Computed values

[r2SCAN] LuRu6P4 in P-6m2, no. 187, (21-31) surface: surface energy = 2.20 J/m2
[r2SCAN] CaY2Te4 in C2/m, no. 12, (201) surface: surface energy = 0.34 J/m2
[r2SCAN] LaWBO6 in P21, (001) surface: surface energy = 0.67 J/m2
[r2SCAN] Cs2PtC2 in P-3m1, no. 164, (10-10) surface: surface energy = 0.23 J/m2